Computed values

Task: estimate the TASK result for HgBr3 in C2.
Answer: CBM effective mass 0.97 m_0

Q: What does rev-vdW-DF2 give for tantalum pentafluoride (TaF5) in P4/n (at the lattice parameters of VF5)?
A: The CBM effective mass is 3.94 m_0.

Task: estimate the r²SCAN result for scheelite strontium tungstate (strained +1.5% in shear between [001] and [100]).
Answer: CBM effective mass 3.01 m_0

Q: What does r²SCAN-L give for lead sulfide (PbS) in P6_3mc (ε_biax = -2% in the (0001) plane)?
A: The CBM effective mass is 0.21 m_0.
Measurements on unstrained PbS (halite, Fm-3m) find an electron mass of 0.16 m_e (density-of-states).

Task: estimate the vdW-DF2 result for C14H9I in Pnma (at p = 3 GPa).
Answer: CBM effective mass 1.56 m_0

Task: estimate the r²SCAN result for InGaAl5P7 in R3m.
Answer: CBM effective mass 0.34 m_0

Q: What does PBEsol give for Cd3HgZn4Se8 in R3m (at 6 GPa) (remark: doubtful: the gap is so narrow that the bands may be inverted)?
A: The CBM effective mass is 0.05 m_0.

Task: estimate the TASK result for LuZrSbO6 in P312.
Answer: CBM effective mass 0.62 m_0

Q: What does PBEsol give for Na2ZnSiS4 in I-4 (at p = 2 GPa)?
A: The CBM effective mass is 0.28 m_0.

Q: What does r²SCAN give for Zn2Pb5S5Se2 in Cm?
A: The CBM effective mass is 0.40 m_0.

Q: What does PBEsol give for KH2PO3S in Cm (ε_biax = +1% in the (001) plane)?
A: The CBM effective mass is 0.45 m_0.

Task: estimate the PBEsol result for Cs2AuBi in Cmcm.
Answer: CBM effective mass 0.21 m_0

Q: What does r²SCAN give for CaMnF6 in P312 (remark: doubtful)?
A: The CBM effective mass is 5.11 m_0.

Q: What does TASK give for CsGeSbBr6 in P312?
A: The CBM effective mass is 1.14 m_0.

Task: estimate the rVV10 result for C6HCl2N3O6 in C2 (at p = 1.5 GPa) (remark: doubtful).
Answer: CBM effective mass 4.86 m_0

Q: What does LDA give for Cl in Cmce (+1.5% uniaxial strain along [100]) (remark: doubtful: the cell may not be fully relaxed)?
A: The CBM effective mass is 1.86 m_0.

Task: estimate the HSE06 result for NaBaTiBiO6 in F-43m (ε_biax = +1% in the (001) plane) (remark: doubtful).
Answer: CBM effective mass 0.34 m_0

Task: estimate the r²SCAN result for Cs2TiF2Br4 in C2/m (remark: doubtful).
Answer: CBM effective mass 2.74 m_0

Q: What does TPSS give for CaGe4O9 in C2?
A: The CBM effective mass is 0.35 m_0.

Q: What does mBEEF give for Sb3NbO7 in C222_1?
A: The CBM effective mass is 0.59 m_0.

Task: estimate the r²SCAN+D3(BJ)-ATM result for C4H20Cl6Ir2O6 in P-1 (ε_biax = -0.8% in the (001) plane) (remark: doubtful).
Answer: CBM effective mass 4.05 m_0

Q: What does rVV10 give for hexaiodobenzene (C6I6) (biaxially strained by -2.25% in the (001) plane, cell otherwise fixed)?
A: The CBM effective mass is 0.57 m_0.

Task: estimate the r²SCAN result for CdZn3GeO6 in R3m (remark: doubtful: the gap is so narrow that the bands may be inverted).
Answer: CBM effective mass 0.10 m_0

Q: What does PBEsol give for AuInS2 in P4_2/m (remark: doubtful: it relaxed to a cell whose proportions differ from the given one's by over 8%)?
A: The CBM effective mass is 0.90 m_0.